DFT results

* NiTe (No. 166): r2SCAN+rVV10 strain ε of the layer when freed from the bulk -1.5 %, centre-to-centre layer separation in the crystal 6.64 Å, d_min (interlayer, atom to atom) 3.73 Å